First-principles data

Calculations on SiH4(ads) → SiH3(ads) + H(ads) on Si-terminated RhSi(011), MnP structure with axes b < a < c, at an Cl precoverage of 8.8 nm⁻² (A = 1.58 nm²) with optB88-vdW//rev-vdW-DF2 (remark: not checked against measurements) yield a reaction energy (each species adsorbed separately) of -0.73 eV.
Calculations on the bond-breaking step HCOOH* → CHOH* + oxygen adatom on molybdenum (110) with a preadsorbed C6H6 density of 1.7 nm⁻² (A = 1.75 nm²) with optB88-vdW//rev-vdW-DF2 (remark: not checked against measurements) yield a reaction energy (each species adsorbed separately) of -1.02 eV.
With optB88-vdW//rev-vdW-DF2, we obtain for N2H4* → NH2NH* + H* on acac-precovered Ru(10-15) (1.8 acac/nm²) (1.69 nm² cell, acac: acetylacetonate) (remark: not checked against measurements) a reaction energy (each species adsorbed separately) of -0.06 eV.
With optB88-vdW//rev-vdW-DF2, we obtain for the reaction Al(iPr-amd)(C2H5)2* → Al(C2H5)2* + iPr-amd* on Al/Cu-terminated η2-CuAl(001) (axes b < c < a) (iPr-amd: N,N'-diisopropylacetamidinate) (remark: this method puts whole depositions too far uphill) a reaction energy (each species adsorbed separately) of -0.43 eV.
With RPBE//rev-vdW-DF2, we obtain for the reaction HCOOH* → HCO* + OH* on Ir(111) precovered with 2.5 Me-amd per nm² (1.61 nm² cell, Me-amd: N,N'-dimethylacetamidinate) (remark: not checked against measurements) a reaction energy (each species adsorbed separately) of 0.57 eV.
Calculations on the reaction Al(CH3)3* → Al(CH3)2* + CH3* on Al/Sc-terminated Al3Sc(111) precovered with 8.6 Cl per nm² (1.16 nm² cell) with RPBE//rev-vdW-DF2 (remark: this method puts whole depositions too far uphill; the layer rearranges into a higher form than its reference, and a lower one may exist) yield a reaction energy (each species adsorbed separately) of -0.27 eV.
Calculations on the reaction Zn-O + CH3OH → Zn-OCH3 + H-O of one molecule with one Zn-O bond in amorphous InGaZnO4 network (lowest identified by screening such bonds) with r2SCAN+rVV10 (remark: this method missed its lab check on reaction energies; a learned potential made the glass; the search is unsure in glasses with a metal; the attacked bond doesn't fully break) yield a reaction energy (from the free gas and the empty glass, negative if favourable) of 0.08 eV.
With r2SCAN+rVV10, we obtain for the etch step (*Si)2SiH2 → the surface without it + SiH2(g) (SiH2 leaving; once the site has reacted with 1 H2) on (100)-oriented Si0.5Ge0.5 with a 2×1 surface whose dimer atoms each carry one H (Si site with initial bond lengths Si–H 1.49 and 1.49 Å, Si–Si 2.35 and 2.35 Å, cleavage of the 2.35 Å bond, 1.22 nm² surface cell) (remark: this method missed its lab check on desorption; one random arrangement of the alloy) a reaction energy (to the separated products) of 4.93 eV.
Calculations on the ligand transfer F* + HBr → Br* + HF, which hands Br to a top Ca atom (originally bonded to 7 F) on CaF2(111) slab (cell area 1.52 nm²) with r2SCAN+rVV10 (remark: not checked against measurements) yield a reaction energy (from the separated reactants to the separated products) of -0.27 eV, a reaction energy (from the separated reactants to the adsorbed products, before desorption) of -0.69 eV and a desorption energy of the gaseous product of 0.42 eV.
With r2SCAN+rVV10//rev-vdW-DF2, we obtain for the reaction Al(CH3)3F* + ZrF3* → Al(CH3)2F* + Zr(CH3)F3* on Al-terminated D023-ZrAl3(110) (remark: this method puts whole depositions too far uphill) a reaction energy (each species adsorbed separately) of -1.23 eV.
Calculations on the bond scission of adsorbed CH2CF2 that gives CHCF2* and H* on rhodium (100) with RPBE//rev-vdW-DF2 (remark: not checked against measurements) yield a reaction energy (each species adsorbed separately) of 0.14 eV.
Calculations on the transfer of one O atom from adsorbed CH3C(O)2CHC(CH3)O to the Pt(111) surface to leave adsorbed acetylacetonate (acac: acetylacetonate) with r2SCAN+rVV10//rev-vdW-DF2 (remark: not checked against measurements) yield a reaction energy (each species adsorbed separately) of -0.34 eV.
With optB88-vdW//rev-vdW-DF2, we obtain for the reaction Si2Cl6* → 2 SiCl3* on Ni-terminated δ-Ni2Si(100) (axes b < a < c) precovered with 13.4 Si per nm² (A = 1.05 nm²) (remark: not checked against measurements; the surface itself rearranges) a reaction energy (each species adsorbed separately) of -1.58 eV.
Calculations on the reaction O-H* + Si2Cl6 → O-Si(SiCl3)Cl2* + HCl (first ligand exchange; SiCl3 = trichlorosilyl) on anatase TiO2(001) with a terminal hydroxyl coverage of 4.7 OH/nm² (surface supercell of 1.28 nm²) with ωB97M-V//r2SCAN+rVV10 (remark: not checked against measurements; other bonds change too) yield a reaction energy (from the separated reactants to the separated products) of -0.12 eV, a reaction energy (from the separated reactants to the adsorbed products, before desorption) of -0.19 eV and a desorption energy of the gaseous product of 0.07 eV.
With r2SCAN+rVV10//rev-vdW-DF2, we obtain for the surface reaction Hf(NH)F_ads → Hf(NH)_ads + F_ads on HfN(100), Hf/N termination (remark: this method puts whole depositions too far uphill) a reaction energy (each species adsorbed separately) of 0.86 eV.
With rev-vdW-DF2//r2SCAN+rVV10, we obtain for the ligand transfer F* + SiH2Cl2 → Cl* + SiH2FCl, which hands Cl to a top Al atom (originally bonded to 3 O and 3 F) on fluorinated α-Al2O3(0001), θ(F) = 15.3 nm⁻² (cell area 1.37 nm²) (remark: not checked against measurements; a surface atom is also pulled from its site) a reaction energy (from the separated reactants to the adsorbed products, before desorption) of 1.60 eV.
Calculations on the reaction C3H7* → H* + C3H6(g) (β-hydride elimination; the group's β H atom goes to a surface Ge atom that is two bonds from its site) at the two atoms of one dimer (Ge-C3H7 and Ge-H) on clean Ge(001)-(2×1) apart from the reaction site (surface supercell of 2.56 nm²) with RPBE//r2SCAN+rVV10 (remark: not checked against measurements) yield a reaction energy (to the separated products) of 1.14 eV, a reaction energy (to the adsorbed products, before desorption) of 1.12 eV and a desorption energy of the gaseous product of 0.02 eV.
With r2SCAN+rVV10//rev-vdW-DF2, we obtain for the reaction CHC* → C2* + H* on Al-terminated Ni2Al3(10-11) (remark: not checked against measurements) a reaction energy (each species adsorbed separately) of 0.42 eV.
With r2SCAN+rVV10//rev-vdW-DF2, we obtain for the reaction TaH(Cp)* → TaH* + (Cp)* on N-terminated ε-TaN(10-11) (remark: this method puts whole depositions too far uphill) a reaction energy (each species adsorbed separately) of 1.08 eV.
Calculations on Al–Me-amd bond scission in Al(Me-amd)(CH3)2* to Al(CH3)2* + Me-amd* on the Al/Ru-terminated RuAl(110) slab (Me-amd: N,N'-dimethylacetamidinate) with RPBE//rev-vdW-DF2 (remark: this method puts whole depositions too far uphill) yield a reaction energy (each species adsorbed separately) of -0.53 eV.
With HSE06-D3(BJ)//r2SCAN+rVV10, we obtain for the etch step (*NH)2(*O)SiF + HF(g) + NH3(g) → (*NH)2SiF2 + *OH + NH3(g) (HF breaking the Si-O back bond, with NH3 as the proton's relay; NH in place of two of the site's O neighbours) on OH-terminated SiO2(101) (α-cristobalite, single silanols, 4.9 OH nm⁻²) (in-plane cell area of 1.63 nm²) (remark: not checked against measurements) a reaction energy (from the separated reactants to the separated products) of 0.12 eV and a reaction energy (from the separated reactants to the separated products, at the best site found) of -0.10 eV.
With HSE06-D3(BJ)//r2SCAN+rVV10, we obtain for the etch step *Ga + *OH + HBr(g) → *Ga-Br + H2O(g) (HBr turning OH into H2O) on GaN(0001), with OH on three in four of the top Ga atoms and H2O on the rest (1.05 nm² cell) (remark: not checked against measurements; other bonds change too; the polar slab has an unscreened field; the surface is metastable, as it has a lower form) a reaction energy (from the separated reactants to the separated products) of -0.65 eV and a reaction energy (from the separated reactants to the adsorbed products, before desorption) of -0.78 eV.
With rev-vdW-DF2, we obtain for the reaction Cu(hfac)(vtms)* → Cu(hfac)* + vtms* on Al/Cu-terminated θ-CuAl2(101) (hfac: hexafluoroacetylacetonate, vtms: vinyltrimethylsilane, SiC5H12) (remark: this method puts whole depositions too far uphill) a reaction energy (each species adsorbed separately) of -0.89 eV.
Calculations on breakdown of CH2OH already adsorbed on Co/Si-terminated CoSi2(110) into CH2* and OH* with optB88-vdW//rev-vdW-DF2 (remark: not checked against measurements) yield a reaction energy (each species adsorbed separately) of -1.45 eV.
Calculations on the reaction Ge-Se + NH3 → Ge-NH2 + H-Se of one molecule with one Ge-Se bond in amorphous GeSe2 network (one scissile bond of 2.37 Å selected for a low-lying transition state, with 4 Se around the target Ge and 2 Ge around the leaving Se, whose other bond is at 101° to it) with rev-vdW-DF2 on r2SCAN+rVV10 geometries (remark: the same calculation in r2SCAN+rVV10 missed its lab check on reaction energies; a learned potential made the glass) yield a reaction energy (from the free gas and the empty glass, negative if favourable) of 0.35 eV.
With RPBE//rev-vdW-DF2, we obtain for the reaction dmap* → CH3N(CH3)CH2C(CH3)O* + H* on Al/Ni-terminated NiAl(110) precovered with 6.4 O per nm² (0.94 nm² cell, dmap: 1-dimethylamino-2-propoxide) (remark: not checked against measurements; the surface itself rearranges; the layer rearranges into a higher form than its reference, and a lower one may exist; the search may have missed a lower arrangement of the layer) a reaction energy (each species adsorbed separately) of 0.99 eV.
Calculations on the etch step F(g) → F (on its neighbour Si), with the surface's Si-Si parted (the first reaction of F• near the Si-Si chain bond of (*Si)(*SiF)2SiF) on F-terminated Si(110) with one F per top-layer Si atom (cell area 1.25 nm²) with rev-vdW-DF2//r2SCAN+rVV10 (remark: not checked against measurements) yield a reaction energy (from the separated reactants to the product) of -3.67 eV.
With PBE0-D3(BJ) on r2SCAN+rVV10 geometries, we obtain for the reaction Ta-O + CH3OH → Ta-OCH3 + H-O of one molecule with one Ta-O bond in amorphous Ta2O5 network (for one representative 2.03 Å Ta–O bond, attacked Ta coordinated by 6 O, leaving O by 3 Ta, at 130° and 135° to the breaking bond) (remark: the same calculation in r2SCAN+rVV10 missed its lab check on reaction energies; a learned potential made the glass; other bonds change too; the search is unsure in glasses with a metal; the attacked bond doesn't fully break) a reaction energy (from the free gas and the empty glass, negative if favourable) of 1.20 eV.
Calculations on the bond scission of adsorbed CH2CNHCH2 that gives CH2CNHCH* and H* on nickel (111) with optB88-vdW//rev-vdW-DF2 (remark: not checked against measurements) yield a reaction energy (each species adsorbed separately) of 0.00 eV.
With r2SCAN+rVV10//rev-vdW-DF2, we obtain for SiCl2* dissociation to SiCl* + Cl* over Si-terminated HfSi(210) (lattice constants b < c < a) (remark: not checked against measurements) a reaction energy (each species adsorbed separately) of -0.30 eV.
Calculations on the reaction O-H* + O-AlEt2* → (O)2AlEt* + C2H6 (later ligand exchange; following O-H* + AlEt3 → O-AlEt2* + C2H6; the grafted Al is bonded to one O and one OH of the surface) on hydroxylated hexagonal La2O3(0001), with 10.0 OH per nm² (1.20 nm² cell) with rev-vdW-DF2//r2SCAN+rVV10 (remark: not checked against measurements; may be largely strain; other bonds change too) yield a reaction energy (to the separated products) of -0.66 eV, a reaction energy (to the adsorbed products, before desorption) of -0.88 eV and a desorption energy of the gaseous product of 0.22 eV.
Calculations on the elementary step MoCl4* + SiI3* → MoCl3* + SiClI3* on Si-terminated Mo5Si3(110) with RPBE//rev-vdW-DF2 (remark: this method puts whole depositions too far uphill; a bond is so stretched that an adsorbate may be little more than its pieces) yield a reaction energy (each species adsorbed separately) of -1.22 eV.